First-principles data

1. WH2Cp2 adsorbed on W(110): rev-vdW-DF2 (remark: some starts fell apart, so it may be short-lived) shortest W(adsorbate)–W(surface) bond length 2.57 angstrom, shortest adsorbate-to-substrate C–W bond distance 2.15 angstrom, shortest adsorbate-to-substrate H–W bond distance 1.94 angstrom, d<sub>max</sub>(W-C) within the adsorbate 2.38 angstrom, max. C-C bond length (adsorbate) 1.54 angstrom, d(W–H) in the adsorbate 1.83 angstrom